DFT results

formula	space group	case	functional	calculated bandgap energy [eV]
Ni2AgCu2Al5	C2/m	-1.2% biaxial strain in the (010) plane	DFT-PBEsol	0.0